When the (110) facet of NaCl-type BaS (9.1 Å film) is calculated with r²SCAN (remark: doubtful: it includes the strain energy of another functional's geometry), the surface energy is 0.71 J/m2.